First-principles data

Task: estimate the r2SCAN result for CuGe₄Hf₂ (space group Cmcm).
Answer: minimum Cu–Ge interatomic distance 2.46 angstrom, shortest Ge–Ge bond length 2.60 angstrom and minimum Hf–Ge interatomic distance 2.75 angstrom

Q: What does r2SCAN+U+rVV10 give for Cl₅Cu₂Rb₂ (space group Ima2)?
A: The minimum Cu–Cl interatomic distance is 2.26 angstrom and the minimum Rb–Cl interatomic distance is 3.13 angstrom.

Task: estimate the r2SCAN result for Ag₂AlInY₄ (space group R3̄m).
Answer: minimum Y–Ag interatomic distance 3.10 angstrom, minimum Y–Al interatomic distance 3.13 angstrom and minimum Y–In interatomic distance 3.20 angstrom

Task: estimate the r2SCAN result for CHf₂N (space group P4/mmm).
Answer: minimum Hf–C interatomic distance 2.29 angstrom and minimum Hf–N interatomic distance 2.29 angstrom

Task: estimate the r2SCAN result for S₈V₄Zn (space group F4̄3m).
Answer: minimum Zn–S interatomic distance 2.30 angstrom and minimum V–S interatomic distance 2.32 angstrom

Q: What does r2SCAN give for GaMnV₄ (space group P4/mmm)?
A: The shortest V–V bond length is 2.59 angstrom, the minimum V–Ga interatomic distance is 2.62 angstrom and the minimum V–Mn interatomic distance is 2.66 angstrom.

Task: estimate the r2SCAN+rVV10 result for BiCdRbTe₃ (space group P2₁/m).
Answer: minimum Cd–Te interatomic distance 2.81 angstrom, minimum Bi–Te interatomic distance 2.96 angstrom and minimum Rb–Te interatomic distance 3.67 angstrom

Q: What does r2SCAN+rVV10 give for RbH2SI (space group Pmma)?
A: The minimum H–S interatomic distance is 1.36 angstrom, the minimum H–I interatomic distance is 2.73 angstrom and the minimum Rb–S interatomic distance is 3.49 angstrom.

Task: estimate the r2SCAN result for Ca₂Rh₉Y (space group R3̄m).
Answer: shortest Rh–Rh bond length 2.59 angstrom, minimum Y–Rh interatomic distance 3.02 angstrom and minimum Ca–Rh interatomic distance 3.04 angstrom

Q: What does r2SCAN give for GaN₂SbTi₄ (space group P6̄m2)?
A: The minimum Ti–N interatomic distance is 2.10 angstrom, the minimum Ti–Ga interatomic distance is 2.80 angstrom and the minimum Ti–Sb interatomic distance is 2.84 angstrom.

Task: estimate the r2SCAN result for La₃Ni₄Zn₇ (space group C2/m).
Answer: minimum Ni–Zn interatomic distance 2.45 angstrom and minimum La–Ni interatomic distance 2.81 angstrom

Q: What does r2SCAN+rVV10 give for Br₆Na₂Ru (space group P2₁/c)?
A: The minimum Ru–Br interatomic distance is 2.48 angstrom and the minimum Na–Br interatomic distance is 2.93 angstrom.

Task: estimate the r2SCAN+rVV10 result for Gd(C₂O₄)Cl·3H₂O (space group P2₁/c).
Answer: minimum H–O interatomic distance 0.97 angstrom, minimum C–O interatomic distance 1.24 angstrom, minimum H–Cl interatomic distance 2.15 angstrom and minimum Gd–O interatomic distance 2.37 angstrom

Q: What does r2SCAN give for CuZnP2O7 (space group P21/c)?
A: The minimum P–O interatomic distance is 1.50 angstrom, the minimum Cu–O interatomic distance is 1.92 angstrom and the minimum Zn–O interatomic distance is 2.01 angstrom.

Q: What does r2SCAN give for Ga₆Zr₅ (space group Cmmm)?
A: The shortest Ga–Ga bond length is 2.34 angstrom and the minimum Zr–Ga interatomic distance is 2.80 angstrom.

Q: What does r2SCAN+rVV10 give for Ag₂Br₆NaY (space group R3)?
A: The minimum Y–Br interatomic distance is 2.79 angstrom, the minimum Ag–Br interatomic distance is 2.80 angstrom and the minimum Na–Br interatomic distance is 2.88 angstrom.

Q: What does r2SCAN give for Ni3Zn2 (space group Fdd2)?
A: The minimum Ni–Zn interatomic distance is 2.41 angstrom.

Task: estimate the r2SCAN result for Au₆CaSb₂ (space group C2/m).
Answer: shortest Au–Au bond length 2.68 angstrom, minimum Au–Sb interatomic distance 2.80 angstrom and minimum Ca–Au interatomic distance 2.88 angstrom

Q: What does r2SCAN give for Ag₇Ga₅ (space group C2/m)?
A: The minimum Ag–Ga interatomic distance is 2.72 angstrom.

Q: What does r2SCAN give for Cu₂NTi₄ (space group Fd3̄m)?
A: The minimum Ti–N interatomic distance is 2.11 angstrom and the minimum Ti–Cu interatomic distance is 2.47 angstrom.

Task: estimate the r2SCAN result for BeGeO₄Rb₂ (space group Fddd).
Answer: minimum Be–O interatomic distance 1.67 angstrom, minimum Ge–O interatomic distance 1.76 angstrom and minimum Rb–O interatomic distance 2.97 angstrom

Q: What does r2SCAN give for La2Ni3AgSn4 (space group P-4m2)?
A: The minimum Ni–Sn interatomic distance is 2.52 angstrom, the minimum Ag–Sn interatomic distance is 2.68 angstrom and the minimum La–Sn interatomic distance is 3.39 angstrom.

Q: What does r2SCAN give for SrAg3F12 (space group R-3c)?
A: The minimum Ag–F interatomic distance is 1.91 angstrom and the minimum Sr–F interatomic distance is 2.60 angstrom.

Q: What does r2SCAN+rVV10 give for Cl₄TcTl (space group P1̄)?
A: The shortest Tc–Tc bond length is 2.17 angstrom, the minimum Tc–Cl interatomic distance is 2.31 angstrom and the minimum Tl–Cl interatomic distance is 3.12 angstrom.